Simulation summary

Si2N2O (space group Cmc21), O on N's site next to a vacancy of N, charge -1, spin 1/2, about C1 symmetry, nucleus: Si with 1 O at 1.70 Å, 1 N at 1.88 Å and 2 Si at 2.25 to 2.36 Å, with the most spin
functional: r2SCAN on HSE06 geometries
remark: the isotropic part lacks core polarization
isotropic ²⁹Si hyperfine coupling a: -436 MHz
axial ²⁹Si hyperfine coupling b (A∥ = a + 2b): -25.6 MHz

hfac adsorbed on Ru(0001), hfac: hexafluoroacetylacetonate
functional: optB88-vdW//rev-vdW-DF2
remark: the same calculation in rev-vdW-DF2 missed its lab check
formation energy (against H2O(g), CH4(g), HF(g) and H2(g)): 7.37 eV

gas-phase reaction between WOCl4 and SiH4 yielding the addition product W(SiH3)(OH)Cl4
functional: CCSD(T)//ωB97X-D3(BJ)
remark: not checked against measurements; its basis overbinds saddles with such heavy atoms, so the barrier is probably too low
activation enthalpy at 298 K (from separated reactants, singlet path): 202.4 kJ/mol

gas-phase dissociative ionization e⁻ + Si(vinyl)Cl → SiCl⁺ + C2H3 + 2 e⁻
functional: B2GP-PLYP-D3(BJ)//ωB97X-D3(BJ)
remark: not checked against measurements
thermochemical threshold energy at 0 K: 10.87 eV

amorphous In-Ga oxide (In:Ga = 3:1), O atom (neighbours Ga at 1.83 Å (which has 4 O), In at 2.09 Å (5 O), In at 2.15 Å (5 O); 3.02 Å from the defect) at an O vacancy (charge 0; the missing O was bonded to 3 In and 1 Ga; nearest metals Ga at 1.5 Å, In at 1.8 Å, In at 2.4 Å, In at 3.3 Å and Ga at 3.3 Å), 1 eV broadening, energy scale calibrated to ZnO's measured peak
functional: r2SCAN with a full core hole
remark: such values missed their lab check; a learned potential made the glass
onset of the O K-edge absorption (where the cross-section reaches 0.25 Mb): 531.43 eV
centroid of the O K-edge absorption (over 528 to 548 eV): 538.28 eV
peak energy of the O K-edge absorption (1st of 2 peaks): 534.2 eV
peak energy of the O K-edge absorption (2nd of 2 peaks): 537.1 eV

amorphous Ta2O5 with 4.7 OH per nm², reaction [C5H7O2]* + Hf(NMe2)4 → NMe2* + [C5H7O2]Hf(NMe2)3* (Hf(NMe2)4 = tetrakis(dimethylamido)hafnium) at a full inhibitor layer of acetylacetone (enol) (bound by Hacac + OH* → C5H7O2* + H2O; 3.1 per nm²), less one molecule per cell,, 1.27 nm² cell
functional: optB88-vdW//r2SCAN+rVV10
remark: not checked against measurements; one patch of a glass that a learned potential made; other bonds change too; the slab has a lower form
reaction energy (from the separated reactants to the adsorbed products): -2.28 eV

H/Ge(001)-(2×1), H-covered everywhere but the reaction site, reaction Si2H6(g) → SiH3* + SiH3* (dissociative adsorption; SiH3 goes to the Ge atom and SiH3 to the Si atom) at the two atoms of one dimer (bare Ge and bare Si), surface cell area 2.56 nm²
functional: r2SCAN+rVV10
Si-Ge distance at the transition state (a bond that the reaction forms): 2.61 Å
Si-Si distance at the transition state (a bond that the reaction forms): 2.48 Å
Si-Si distance at the transition state (a bond that the reaction breaks): 2.48 Å
lower bound on the transition state's imaginary frequency: 150 cm-1

gas-phase ion-pair formation e⁻ + CuF(dmap) → CuF⁻ + dmap⁺ (rearranged) + e⁻, dmap: 1-dimethylamino-2-propoxo
functional: PBE0-D3(BJ)//ωB97X-D3(BJ)
remark: not checked against measurements
thermochemical threshold energy at 0 K: 7.04 eV

polar orthorhombic (Pca21) ZrO2 with Ga on 6.25% of the cation sites and Ta on 6.25% of the cation sites, stress-free, one quasi-random Zr28Ga2Ta2O64 cell, uniform polarization reversal with the polar and spacer layers swapping roles
functional: DFT-r2SCAN
remark: not checked against measurements; another path to the same state is lower
switching barrier: 42.0 meV per formula unit

amorphous Ga-Zn-O with Ga:Zn = 1:2, O atom (neighbours Ga at 1.85 Å (which has 3 O), Ga at 1.86 Å (4 O), Ga at 1.94 Å (4 O); 1.86 Å from the defect) at an O vacancy (charge +1; the missing O was bonded to 3 Ga; nearest metals Ga at 1.6 Å, Ga at 1.9 Å, Ga at 2.4 Å, Zn at 3.5 Å and Zn at 3.7 Å)
functional: HSE06 on r2SCAN geometries
remark: a learned potential made the glass; this form is never the stable one in HSE06
net s spin on the atom (in its PAW sphere): 0.009 electrons
net p spin on the atom (in its PAW sphere): 0.062 electrons

a single Mo adatom on W(110) with Mg in a quarter of its top layer
functional: DFT-PBEsol
remark: not checked against measurements; the added element's arrangement is assumed
hopping diffusion barrier in the easiest direction: 2.367 eV
barrier for exchange with a surface atom: 2.246 eV

Al3Sc (space group Pm-3m), dissolved Mn, rich limits set by the pure elements or spontaneous vacancies, ignoring other compounds
functional: DFT-r2SCAN
remark: this method missed its lab check
equilibrium activation energy of diffusion by Al vacancies, from its most stable site (Al-rich): 3.23 eV
equilibrium activation energy of diffusion by Al vacancies, from its most stable site (Sc-rich): 2.06 eV

reaction Mo(CH2CHCH2)Cp(CO)* → Mo(CH2CHCH2)(CO)* + (Cp)* on Mo(110)
functional: rev-vdW-DF2
remark: this method puts whole depositions too far uphill
reaction energy (each species adsorbed separately): -0.46 eV

SiClF* → SiCl* + F* on Ni/Si-terminated NiSi(111)
functional: r2SCAN+rVV10//rev-vdW-DF2
remark: the same calculation in rev-vdW-DF2 missed its lab check; the surface itself rearranges
activation barrier from the adsorbed reactant: 0.34 eV

CaNiGeH (space group #129), structure optimized with r2SCAN
functional: DFT-PBEsol
mean Fermi velocity: 5.67 ×10⁵ m/s

β-Si3N4 (space group P63/m), interstitial Si, net spin 1 μB at charge +3 and 0 μB at charge +2, in a metastable form at charge +2
functional: HISS + one-dimensional multiphonon theory with HSE06 coupling
remark: the repulsion is overstated; such values missed their lab check badly, and real capture can be far faster
direct multiphonon capture cross-section at 300 K (hole capture at charge +2): 4.3e-24 cm²

IrAl (space group #221), F substitutional on Al
functional: DFT-r2SCAN
relaxation volume (216-site supercell): -2.6 Å³
distance from the defect atom to the nearest Ir atom: 2.67 Å
Bader charge of the F defect atom: -0.74 e

ilmenite-type SrGeO3, stress-free, space group R-3
functional: r2SCAN+rVV10
remark: not checked against measurements; the ilmenite-type cell's phonons weren't tested
mean bond length of Sr: 2.467 Å
effective coordination number of Sr: 5.5
mean bond length of Ge: 1.928 Å
effective coordination number of Ge: 6

diamond-cubic Ge (space group Fd-3m), Sn on Ge's site, neutral
functional: PBEsol (partly with r2SCAN force constants) + T-matrix
remark: not checked against measurements; the host's gap nearly or wholly closes in this functional
resonant phonon-scattering frequency: 1.7 THz

gallium mononitride, Co substitutional on Ga, defect density 1e20 cm-3, -1 charge state, 3 unpaired spins, electron-phonon scattering not included
functional: r2SCAN + T-matrix and Boltzmann transport
remark: this method missed its lab check on dopants that give free carriers; leaves out scattering by the defect's spin or reorientation
mean phonon-defect scattering rate from the mass change alone (1 THz): 0.0011 ns⁻¹
mean phonon-defect scattering rate from the mass change alone (1.5 THz): 0.0056 ns⁻¹
mean phonon-defect scattering rate from the mass change alone (2 THz): 0.019 ns⁻¹
mean phonon-defect scattering rate from the mass change alone (3 THz): 0.11 ns⁻¹
mean phonon-defect scattering rate from the mass change alone (4 THz): 0.56 ns⁻¹
mean phonon-defect scattering rate from the mass change alone (6 THz): 3.8 ns⁻¹

sublimation Zn4(dmae)4(Me)4(s) → Zn4(dmae)4(Me)4(g), crystal of discrete molecules packed in P42/n, 2 f.u. in the primitive cell
functional: rev-vdW-DF2
remark: this method missed its lab check on differences between like compounds; this functional's sublimation energies depend on the pseudopotentials
static sublimation energy (no vibrations): 155.3 kJ/mol
sublimation enthalpy at 298 K: 152.5 kJ/mol
energy to separate the crystal into unrelaxed molecules: 162.7 kJ/mol
energy change of a free molecule on relaxing from its shape in the crystal: -7.4 kJ/mol

the bcc W(110) / 7 atomic planes of N-terminated rock-salt TiN(111) / fcc Cu(111) junction, listed from the bottom up, matched at 10:9:12 surface cells, strained by up to 2.2%, each crystal's close-packed rows turned from the last one's by 0° then 29°
functional: DFT-r2SCAN
remark: an idealized interface
net Bader charge per area of the lower W: 10.9 e/nm²
net Bader charge per area of the TiN: -15.3 e/nm²
net Bader charge per area of the upper Cu: 4.4 e/nm²

ionizing electron collision that splits a free AuO molecule to give O + Au⁺ + 2e
functional: r2SCAN-D4//ωB97X-D3(BJ)
remark: not checked against measurements; includes a large, rough spin-orbit shift
thermochemical threshold energy at 0 K: 12.25 eV

InGaZnO4 in the amorphous phase, Zn atom (bonded to 4 O; 2.75 Å from the defect) at interstitial H (charge -1; as a hydroxyl; nearest metals Ga at 2.4 Å, In at 2.6 Å, Ga at 2.7 Å, Zn at 2.8 Å and In at 3.3 Å)
functional: DFT-r2SCAN
remark: not checked against measurements; a learned potential made the glass; it may ionize in a larger cell; metals trap two of the electrons, and in HSE06 such forms are almost never as stable as charge +1; without the cell's charged background, about 0.2 eV higher per unit of positive charge; with the core hole its sign may differ
initial-state Zn 1s binding-energy shift (relative to its element's mean in the defect-free film): 0.01 eV
initial-state Zn 1s binding-energy shift (relative to the same atom without the defect): -0.10 eV

NbAs (space group I41md), free-standing 0.44 nm diameter [100] nanowire, 3 atoms per repeat, as NbAs2
functional: RPBE on rescaled r2SCAN geometries
largest atomic magnetic moment: 0.89 μB
lowest atomic magnetic moment (negative if opposed to the largest): -0.08 μB
net sum of the atomic magnetic moments (per 3-atom cell): 0.73 μB

complexed product pair [MoH(O)2Br···SiBr(NH2)3] from the reaction of MoO2Br2 with SiH(NH2)3 in the gas phase, singlet; second reactant: a molecular model of a hydride on nitride; surface modeled: silicon nitride
functional: r2SCAN-D4//ωB97X-D3(BJ)
remark: not checked against measurements
enthalpy at 298 K relative to the separated reactants: -67.6 kJ/mol

surface step CH3NC(CH3)NCH* + O* → CH3NC(CH3)NC* + OH* on the (111) face of rhodium
functional: harmonic transition-state theory on r2SCAN+rVV10//rev-vdW-DF2
remark: the same calculation in rev-vdW-DF2 missed its lab check on barriers; the slab's lower magnetic state isn't used
log10 of the forward rate constant in s⁻¹ (200 °C, per site at unit coverages): -1.7
log10 of the forward rate constant in s⁻¹ (300 °C, per site at unit coverages): 1.0
log10 of the forward rate constant in s⁻¹ (400 °C, per site at unit coverages): 3.0
log10 of the backward rate constant in s⁻¹ (300 °C, per site at unit coverages): 0.4

CH3CHCHC/HfSi(210) (Si termination, lattice parameters b < c < a)
functional: optB88-vdW//rev-vdW-DF2
remark: the same calculation in rev-vdW-DF2 missed its lab check
formation energy (against CH4(g) and H2(g)): 3.28 eV

the aqueous reaction Si(CH3)3(OSi(OH)3) + H3PO4 → Si(CH3)3(OP(O)(OH)2) + Si(OH)4, undissociated molecules at 1 mol/L in pure water, no explicit solvent
functional: ωB97M-V/SMD//B3LYP-D4
remark: checked against only a few measurements
Gibbs energy of reaction at 25 °C: -4.2 kJ/mol
electronic energy of reaction: -4.3 kJ/mol

gas-phase reaction AlMe2(OSiH3) → AlMe(OSiH3) + Me
functional: ωB97M-V//PBE0-D3(BJ)
remark: not checked against measurements
bond dissociation enthalpy at 298 K: 356.9 kJ/mol
Gibbs energy of reaction at 298 K and 1 bar: 318 kJ/mol
Gibbs energy of reaction at 500 K and 1 bar: 291 kJ/mol
Gibbs energy of reaction at 700 K and 1 bar: 263 kJ/mol

hydroxylated monoclinic HfO2(001), with 7.6 bridging OH per nm², after adsorbing 1.9 HF per nm², 1.05 nm² cell
functional: r2SCAN+rVV10
remark: from a provisional projection
mean ICOHP of the intact back bonds to O before the modification (surface Hf bonded to 1 F of the added atoms): -5.05 eV
mean ICOHP of the intact back bonds to O after the modification (surface Hf bonded to 1 F of the added atoms): -4.35 eV

Ni5Al3 (space group #65), off-stoichiometric with 0.2 at% extra Al, axes chosen so that a < b
functional: RPBE + transition-state theory with r2SCAN vibrations
remark: the same calculation in r2SCAN missed its lab check on diffusion in compounds; a lower path may exist
Arrhenius activation energy at 300 °C of the net-transport (not tracer) diffusivity of Ni (along b): 1.98 eV
log10 of the net-transport (not tracer) diffusivity of Ni in cm²/s at 100 °C (along b): -29.1
log10 of the net-transport (not tracer) diffusivity of Ni in cm²/s at 300 °C (along b): -19.8
log10 of the net-transport (not tracer) diffusivity of Ni in cm²/s at 400 °C (along b): -17.2